First-principles data

## La2Nb25C27 (I4/mmm), pair arrangement: intermediate
r²SCAN+D3(BJ)-ATM+SOC results
density of states within about 0.4 eV of the Fermi level: 0.367 states/eV per atom

## Cd3Hg2S3Se2 (C2)
HSE06 hybrid DFT results
volume: 27.0 Å³ per atom

## ZrNiSi (I4/mmm), (001) surface plane, slab thickness = 12.9 Å
SevenNet-l3i5 (machine-learned potential) results
surface energy: 1.75 J/m²

## Sr3In7Ga4 (P-1), Cd substituting for In (5-fold site), 1 in 14
r2SCAN meta-GGA results
substitution energy: 0.11 eV

## Si7C4Ge3 (P1), neutral Li interstitial, 28-atom cell, from the pure elements
DFT (PBEsol) results
defect formation energy: 0.83 eV

## L21 TaCo2Al, point defect La(Ta), 1 of 8 replaced
r2SCAN meta-GGA results
density of states within about 0.4 eV of the Fermi level: 0.313 states/eV per atom
spin polarisation near the Fermi level: 75.47 %
net spin moment of the cell: 14.02 μB
largest spin moment on one atom: 1.158 μB

## TiCo4Ge6, (100)-oriented film, thickness ≈ 9 Å, indices referred to the ordered cell, Ir substituted for the outermost Co
DFT (PBEsol) results
density of states within about 0.2 eV of the Fermi level: 0.650 states/eV per atom

## Zr3Ta2Ti3Si8 (Pm)
r2SCAN meta-GGA results
lattice constant a: 5.130 Å
lattice constant b: 3.678 Å
lattice constant c: 13.45 Å